{"formula": "a shorted capacitor of tetragonal (P4mm) PbTiO3 (001) between RuO2-ended SrRuO3(001) electrodes", "case": "17 cation planes thick, ending in PbO, cubic perovskite SrRuO3 strained to fit the film, abrupt single-domain model, with Sr in place of all the outermost cations at its top interface, at the bottom electrode", "xc": "RPBE on r2SCAN+rVV10 geometries", "remark": "the same calculation in r2SCAN+rVV10 missed its lab check; carriers spilled into the film in r2SCAN+rVV10, so barriers and fields reflect a pinned band edge, not the interface; sensitive to spin; a band edge is near the Fermi level in r2SCAN+rVV10, so carriers may spill into the film; includes any change in the interface's bonding", "change in the electron barrier on polarization switching (pointing away from the electrode minus toward it) [eV]": 0.93}
{"formula": "(001)-oriented ferroelectric KNbO3 film (P4mm) sandwiched between short-circuited ruthenium-terminated RuAl(001) electrodes", "case": "t_FE = 17 cation layers, KO-terminated, RuAl (CsCl type) strained to the FE lattice, sharp interfaces, single domain", "xc": "LDA on r2SCAN+rVV10 geometries", "remark": "the same calculation in r2SCAN+rVV10 missed its lab check; the electrode is strained by up to 5.8%; sensitive to the k-mesh; carriers spilled into the film in r2SCAN+rVV10, so barriers and fields reflect a pinned band edge, not the interface; includes any change in the interface's bonding", "change in the electron barrier on polarization switching (pointing away from the electrode minus toward it) [eV]": 0.37}
{"formula": "shorted Hf0.5Zr0.5O2-based FeCAP (Pca21 phase, (001) orientation) with Rh(001) electrodes", "case": "8 cation layers thick, ordered alloy, fcc Rh strained to match the film, abrupt interfaces, single domain, polarization relative to cubic fluorite", "xc": "r2SCAN+rVV10", "remark": "this method missed its lab check; the electrode is strained by up to 6.2%; an electrode reconstructed; includes any change in the interface's bonding", "change in the electron barrier on polarization switching (pointing away from the electrode minus toward it) [eV]": -0.39, "change in the electron barrier on polarization switching (pointing away from the electrode minus toward it, scaled to a thick film) [eV]": -0.35, "effective screening length [Å]": -0.028}
{"formula": "wurtzite Zn0.67Mg0.33O(0001) film sandwiched between N-terminated TiN(111) electrodes under short-circuit conditions", "case": "8 cation layers thick, ordered alloy with minority cations in zigzag chains, rock-salt TiN strained to match the film, abrupt interfaces, single domain", "xc": "PBEsol on r2SCAN+rVV10 geometries", "remark": "the same calculation in r2SCAN+rVV10 missed its lab check; the electrode is strained by up to 6.1%; an electrode reconstructed; a band edge is near the Fermi level in r2SCAN+rVV10, so carriers may spill into the film; includes any change in the interface's bonding", "change in the electron barrier on polarization switching (pointing away from the electrode minus toward it) [eV]": -0.69}
{"formula": "a shorted capacitor of polar (Pca21) ZrO2 (001) between WSi2(110) electrodes", "case": "8 cation planes thick, tetragonal WSi2 strained to fit the film, abrupt single-domain model, polarization counted from cubic fluorite", "xc": "PBEsol on r2SCAN+rVV10 geometries", "remark": "the same calculation in r2SCAN+rVV10 missed its lab check; the electrode is strained by up to 7.2%; includes any change in the interface's bonding", "change in the electron barrier on polarization switching (pointing away from the electrode minus toward it) [eV]": -0.62}
{"formula": "ferroelectric Pca2_1 Hf0.5Zr0.5O2(001) film sandwiched between W(110) electrodes under short-circuit conditions", "case": "8 cation planes thick, ordered alloy, bcc W strained to fit the film, abrupt single-domain model, polarization counted from cubic fluorite, with La in place of all the outermost cations and 1/2 O removed for each outermost cation at its top interface, at the top electrode", "xc": "r2SCAN+rVV10", "remark": "this method missed its lab check; includes any change in the interface's bonding", "change in the electron barrier on polarization switching (pointing away from the electrode minus toward it) [eV]": 0.74, "change in the electron barrier on polarization switching (pointing away from the electrode minus toward it, scaled to a thick film) [eV]": 0.76, "effective screening length [Å]": 0.061}
{"formula": "a shorted capacitor of wurtzite AlN (0001) between Mo(110) electrodes", "case": "10 cation planes thick, bcc Mo strained to fit the film, abrupt single-domain model", "xc": "r2SCAN+rVV10", "remark": "this method missed its lab check; includes any change in the interface's bonding", "change in the electron barrier on polarization switching (pointing away from the electrode minus toward it) [eV]": -0.65, "change in the electron barrier on polarization switching (pointing away from the electrode minus toward it, scaled to a thick film) [eV]": -0.64, "effective screening length [Å]": -0.021}
{"formula": "tetragonal (P4mm) KNbO3(001) sandwiched between SrO-terminated SrNbO3(001) electrodes under short-circuit conditions", "case": "abrupt interfaces, cubic-phase perovskite SrNbO3 strained to match a single-domain, NbO2-terminated film of 17 cation planes", "xc": "PBEsol with a finer k-mesh on r2SCAN+rVV10 geometries", "remark": "the same calculation in r2SCAN+rVV10 missed its lab check; sensitive to the k-mesh; carriers spilled into the film in r2SCAN+rVV10, so barriers and fields reflect a pinned band edge, not the interface; rough, as the potential in the film isn't linear; includes any change in the interface's bonding", "change in the electron barrier on polarization switching (pointing away from the electrode minus toward it) [eV]": -0.03}
{"formula": "a shorted capacitor of polar (Pca21) Hf0.5Zr0.5O2 (001) between Ti-ended TiN(111) electrodes", "case": "8 cation planes thick, ordered alloy, rock-salt TiN strained to fit the film, abrupt single-domain model, polarization counted from cubic fluorite", "xc": "r2SCAN+rVV10", "remark": "this method missed its lab check; includes any change in the interface's bonding", "change in the electron barrier on polarization switching (pointing away from the electrode minus toward it) [eV]": 0.34, "change in the electron barrier on polarization switching (pointing away from the electrode minus toward it, scaled to a thick film) [eV]": 0.38, "effective screening length [Å]": 0.031}
{"formula": "VN(001)/P4mm-PbTiO3(001)/VN(001) capacitor under short-circuit boundary conditions", "case": "17 cation planes thick, ending in TiO2, rock-salt VN strained to fit the film, abrupt single-domain model", "xc": "PBEsol on r2SCAN+rVV10 geometries", "remark": "the same calculation in r2SCAN+rVV10 missed its lab check; the electrode is strained by up to 5.3%; sensitive to the k-mesh; carriers spilled into the film in r2SCAN+rVV10, so barriers and fields reflect a pinned band edge, not the interface; includes any change in the interface's bonding", "change in the electron barrier on polarization switching (pointing away from the electrode minus toward it) [eV]": 0.51}
{"formula": "wurtzite AlN(0001) film sandwiched between C-terminated TaC(111) electrodes under short-circuit conditions", "case": "thickness 8 cation planes, B1-TaC strained in plane to the ferroelectric, atomically sharp interfaces, monodomain", "xc": "TASK on r2SCAN+rVV10 geometries", "remark": "the same calculation in r2SCAN+rVV10 missed its lab check; includes any change in the interface's bonding", "change in the electron barrier on polarization switching (pointing away from the electrode minus toward it) [eV]": -1.86}
{"formula": "a shorted capacitor of polar (Pca21) Hf0.5Zr0.5O2 (111) between Ru(0001) electrodes", "case": "6 cation planes thick, ordered alloy, hcp Ru strained to fit the film, abrupt single-domain model, polarization counted from cubic fluorite, with W in place of all the outermost cations and 1 O added for each outermost cation at its top interface, at the top electrode", "xc": "PBEsol with a finer k-mesh on r2SCAN+rVV10 geometries", "remark": "the same calculation in r2SCAN+rVV10 missed its lab check; includes any change in the interface's bonding", "change in the electron barrier on polarization switching (pointing away from the electrode minus toward it) [eV]": 0.29}